At the DFT (PBEsol) level, ordered KIn₀.₂₅Ga₀.₇₅S₂ (P1) shows a directionally averaged hole effective mass (harmonic mean) of 1.041 mₑ and a KInS₂–KGaS₂ mixing energy (Pna21 endmembers as reference) of 1.939 meV/atom. According to r²SCAN+D3(BJ), a sheet of Sb2SeTe2 (C2/m) (2 layers) has an ionisation energy of 5.00 eV. According to r²SCAN+D3(BJ), a freestanding sheet of TaHf₃Se₄Te₄ (Cm) (2-layer slab) has an average nearest-neighbor distance ⟨dNN⟩ of 2.702 Å, a thickness d from the bottommost to the topmost atom of 10.29 Å and an average layer-to-layer distance of 6.616 Å. At the DFT (r2SCAN) level, the neutral Hᵢ defect in Bi₂MnSe₄ (I4₁/amd) (simulation box of 28 atoms) shows a cell spin magnetic moment of 1 μ_B and a maximum local spin moment of 4.275 μ_B. According to r²SCAN+SOC, the Mg_{Al} defect (next to 4 As) in ordered In₀.₆Al₀.₄As₀.₈Sb₀.₂ (C2) (substituted fraction x = 1/6) (remark: doubtful: it includes the strain energy of another functional's geometry) has a substitutional energy of 0.28 eV. According to hybrid DFT (HSE06), Mg4MnCd3S4Te4 (Cm) has a ρ of 4.109 g cm⁻³, an average nearest-neighbor distance ⟨dNN⟩ of 2.560 Å, a cell parameter a of 14.04 Å, a unit-cell parameter b of 8.700 Å, a cell parameter along the c axis of 10.24 Å and a lattice angle β of the conventional cell of 133.2 °. At the SevenNet-0 (machine-learned potential) level, Ni₇Co₂Fe₃ (C2) shows a mean atomic volume of 11.0 A^3/atom. According to DFT (r2SCAN), the neutral V_{Mg} defect in MgSe₂ (R-3m) (simulation box of 24 atoms) (remark: doubtful: the cell's symmetry or starting geometry may have kept it from a lower structure) has a calculated widest band gap in the vicinity of the Fermi level of 0.273 eV and a calculated electronic gap between occupied and empty levels of 0.000 eV. According to DFT (PBEsol), the neutral v_{Ti} defect (13-fold site) in VTi₆Sb₂ (P-62m) (27-atom supercell, referenced to the pure elements) has an E_form of 2.36 eV. According to hybrid DFT (HSE06), the neutral V_{In} defect in ordered Hf₂In₀.₅Ga₀.₅ (P4/mcc) (24-atom supercell, referenced to the pure elements) (remark: doubtful: it includes the strain energy of another functional's geometry) has an E_form of 1.27 eV. According to DFT (PBEsol), the As_{Si} defect in dihafnium silicide (I4/mcm) (substituted fraction x = 1/8) has a substitutional energy of -0.33 eV. At the DFT (r2SCAN) level, a neutral Te vacancy (site 6 of 6) in CdZn3STe3 (Pm) (32-atom cell) shows a calculated widest band gap in the vicinity of the Fermi level of 1.343 eV and a calculated electronic gap between occupied and empty levels of 1.343 eV. When BaCrO4 (Pnma) is measured, the band gap is 2.6 eV. At the hybrid DFT (HSE06) level, barium chromate (Cmcm) shows a calculated lowest direct bandgap of 4.151 eV. According to DFT (PBEsol), a film, in (010) orientation, of AlGa₂Mg₃ (~7 Å slab cut parallel to the {001} planes of the tetragonal parent structure) has a cell parameter a of 5.673 Å, a unit-cell parameter b of 5.846 Å, an average nearest-neighbor distance ⟨dNN⟩ of 2.796 Å and a thickness d from the bottommost to the topmost atom of 4.730 Å. According to r²SCAN+rVV10, Cr₆Ta₇ (R-3m) has a calculated energy gap of 0.00 eV. At the SevenNet-l3i5 (machine-learned potential) level, a neutral Si vacancy (site 2 of 5) in Si5C (P-3m1) (36-atom cell, Si-rich) shows an E_form of 1.22 eV.